DFT results

Q: What does r2SCAN+rVV10 give for Sr2GeSe3 (C2/c)?
A: The EFG V_zz (Sr) is -1.30 ×10²¹ V/m², the asymmetry parameter η of the Sr EFG tensor is 0.80, the Sr quadrupolar coupling magnitude is 9.61 MHz, the Sr NQR frequency ν_NQR (highest line) is 1.52 MHz, the EFG V_zz (Ge) is -10.0 ×10²¹ V/m² and the asymmetry parameter η of the Ge EFG tensor is 0.04.

Task: estimate the DFT-r2SCAN result for ZnAgCa2F8 (P-1).
Answer: EFG V_zz (Ag) -14.5 ×10²¹ V/m², asymmetry parameter η of the Ag EFG tensor 0.35, EFG V_zz (Ca) 0.73 ×10²¹ V/m², asymmetry parameter η of the Ca EFG tensor 0.65, Ca quadrupolar coupling magnitude 0.716 MHz and Ca NQR frequency ν_NQR (highest line) 0.147 MHz

Q: What does DFT-r2SCAN give for ZnIr6Fe (P4/mmm)?
A: The EFG V_zz (Fe) is -0.67 ×10²¹ V/m², the asymmetry parameter η of the Fe EFG tensor is 0.03, the EFG V_zz (Zn) is 0.72 ×10²¹ V/m², the asymmetry parameter η of the Zn EFG tensor is 0.22, the Zn quadrupolar coupling magnitude is 2.12 MHz and the Zn NQR frequency ν_NQR (highest line) is 0.629 MHz.

Q: What does r2SCAN+rVV10 give for C10H21Cl2N3OPt (P-1)?
A: The EFG V_zz (O) is -14.0 ×10²¹ V/m², the asymmetry parameter η of the O EFG tensor is 0.35, the O quadrupolar coupling magnitude is 8.66 MHz and the O NQR frequency ν_NQR (highest line) is 2.54 MHz.

Task: estimate the r2SCAN+rVV10 result for PrSbTe (P4/nmm).
Answer: EFG V_zz (Sb) -45.1 ×10²¹ V/m², asymmetry parameter η of the Sb EFG tensor 0.00, Sb quadrupolar coupling magnitude 593 MHz and Sb NQR frequency ν_NQR (highest line) 178 MHz

Task: estimate the DFT-r2SCAN result for Hf3O3N2 (Cmcm).
Answer: EFG V_zz (N) 0.74 ×10²¹ V/m², asymmetry parameter η of the N EFG tensor 0.37, N quadrupolar coupling magnitude 0.364 MHz and N NQR frequency ν_NQR (highest line) 0.307 MHz

Task: estimate the r2SCAN+rVV10 result for C3H9Li2NO7S (P-1).
Answer: EFG V_zz (N) 1.83 ×10²¹ V/m², asymmetry parameter η of the N EFG tensor 0.22, N quadrupolar coupling magnitude 0.907 MHz, N NQR frequency ν_NQR (highest line) 0.730 MHz, EFG V_zz (S) -1.71 ×10²¹ V/m² and asymmetry parameter η of the S EFG tensor 0.42

Task: estimate the DFT-r2SCAN result for BaBi2O6 (P-31m).
Answer: EFG V_zz (Ba) -6.43 ×10²¹ V/m², asymmetry parameter η of the Ba EFG tensor 0.00, Ba quadrupolar coupling magnitude 36.7 MHz, Ba NQR frequency ν_NQR (highest line) 18.3 MHz, EFG V_zz (Bi) 9.09 ×10²¹ V/m² and asymmetry parameter η of the Bi EFG tensor 0.00